Simulation summary

Task: estimate the transition-state theory on optB88-vdW//r2SCAN+rVV10 result for bis(cyclopentadienyl)ruthenium adsorbed on methylated amorphous SiO2 with 2.8 Si-CH3/nm² and 1.4 OH/nm² (model of SiOCH) (at a gas pressure of 10 Pa, in a 1.45 nm² simulation cell) (remark: not checked against measurements; one patch of a glass that a learned potential made; the slab may have a lower form).
Answer: log10 of the equilibrium fractional coverage by the intact molecule, ignoring reactions (250 °C) -4.9

Task: estimate the transition-state theory on optB88-vdW//r2SCAN+rVV10 result for H2O adsorbed on a full inhibitor layer of acetic acid (bound by AcOH + NH2* → C2H3O2* + NH3; 4.3 per nm²) on non-crystalline Si3N4 with 4.3 surface NH2 and 4.3 surface NH per square nanometer (at a gas pressure of 10 Pa, in a 1.16 nm² simulation cell) (remark: r2SCAN+rVV10 missed its lab check on layers' densities and losses; one patch of a glass that a learned potential made; the slab has a lower form).
Answer: log10 of the equilibrium fractional coverage by the intact molecule, ignoring reactions (250 °C) -6.2

Task: estimate the transition-state theory on optB88-vdW//r2SCAN+rVV10 result for trimethylaluminium adsorbed on bare TiN(100) (1.16 nm² cell, gas at 10 Pa) (remark: not checked against measurements).
Answer: log10 of the equilibrium fractional coverage by the intact molecule, ignoring reactions (250 °C) 0.0

Q: What does transition-state theory on optB88-vdW//r2SCAN+rVV10 give for tetrakis(dimethylamido)hafnium adsorbed on a full inhibitor layer of butanal (bound by butanal → C4H7O* + ½ H2; 3.8 per nm²) on clean ruthenium (0001) surface (at a gas pressure of 10 Pa, in a 1.57 nm² simulation cell) (remark: not checked against measurements; with estimated vibrations)?
A: The log10 of the equilibrium fractional coverage by the intact molecule, ignoring reactions (250 °C) is -7.1.